Q: What does optB86b-vdW give for NiPdSi2 in P21?
A: The calculated E_g is 0.00 eV.